crystal & space group & case & functional & calculated bandgap energy [eV] \\
\hline
KSe$_{2}$Tl(101) slab & #140 & 13.2 Å film & HSE12s+SOC & 2.07 \\
BaRuY$_{3}$(10$\bar{1}$0) slab & #194 & 6.7 Å film & HSE & 0.00 \\
GaMgPd(100) slab & #62 & 5.8 Å film & DFT-LDA & 0.00 \\
Ti2SnN & - & (11-20) film, about 8 Å thick (on the ordered crystal's own axes), with Si for the outermost Sn & HSE & 0.00 \\
Cu$_{5}$Pd$_{4}$(110) slab & #139 & 11.3 Å film & r2SCAN+D3(BJ) & 0.00 \\
Li2BaGeO4 & I-42m & (100) surface, 10.8 Å film & BEEF-vdW & 2.87 \\
Rh$_{3}$Si(101) slab & #140 & 8.6 Å film & HSE & 0.00 \\
Ag$_{8}$Pd & #139 & - & HISS & 0.00 \\
Pd$_{3}$Sn$_{4}$ & #2 & - & r2SCAN+rVV10 & 0.00 \\
IrCsS₂ & P6₃/mmc & (112̄0) face, 7.5 Å slab & HSE & 1.49 \\
Cl$_{3}$Co & #162 & 2D sheet, 1 layer & HSE & 3.54 \\
Mg3RhAl3Si2 & P-62m & - & r²SCAN & 0.00 \\
CdCu$_{4}$S$_{4}$Se$_{4}$Si$_{2}$Zn & #1 & - & HSE & 1.97 \\
NiO$_{4}$Sb & #109 & - & vdW-DF-C09 & 0.00 \\
As$_{4}$Cd$_{2}$GeSn(100) slab & #121 & 5.9 Å film & r2SCAN+D3(BJ)-ATM & 0.54 \\
Fr$_{2}$H$_{2}$Pt(100) slab & #139 & 4.4 Å film & MS-PBEl & 1.30 \\
Sc2CoAl3 & P63/mmc & (10-10) surface, 4.5 Å film & GGA-PBEsol & 0.00 \\
LaIrIn4 & Pmma & (001) surface, 7.4 Å film & r2SCAN+SOC & 0.00 \\
IrRh$_{3}$(100) slab & #139 & 9.5 Å film & MS-B86bl & 0.00 \\
Ag$_{5}$Al$_{4}$(110) slab & #139 & 12.3 Å film & HISS & 0.00 \\
CdZn3S2Se2 & Cm & (010) surface, 5.9 Å film & DFT-LDA & 2.10 \\
Mg$_{2}$N$_{3}$Nb & #15 & - & HSE & 2.31 \\
CsRbAuP & Ama2 & (010) surface, 11.4 Å film & HSE & 0.00 \\
Mo$_{3}$TaTi & #42 & - & r2SCAN+SOC & 0.00 \\
C$_{2}$Hf$_{4}$N$_{3}$Zr(110) slab & #107 & 6.8 Å film & HSE & 0.00 \\
CdSb$_{2}$Sr$_{2}$(100) slab & #36 & 9.5 Å film & HISS & 1.18 \\
BaGa$_{2}$In$_{2}$O$_{10}$Sr$_{3}$ & #1 & - & GGA-PBEsol & 1.59 \\
AuBiSe$_{3}$Sr & #11 & - & HSE & 0.00 \\
Pt$_{3}$Yb(111) slab & #221 & 9.3 Å film & HISS & 0.00 \\